Calculated properties

Within DFT-PBEsol, the band of the antisymmetric Si-Cl stretch of Cl bonded to Si (3 modes per cell) at the reacting site after the step O-SiMe3* + Si2Cl6 → O-Si(SiCl3)Cl2* + SiMe3Cl (earlier: SiMe3(NMe2) binds at O-H and loses NMe2 as HNMe2; SiCl3 = trichlorosilyl) on hydroxylated (101) face of α-cristobalite SiO$_{2}$ with 4.9 OH nm⁻² present as single silanols (1.6 nm² supercell) (remark: such values missed their lab check in r2SCAN+rVV10; the product may have lower forms) is found to have a mean harmonic wavenumber weighted by IR intensity of 584 cm-1.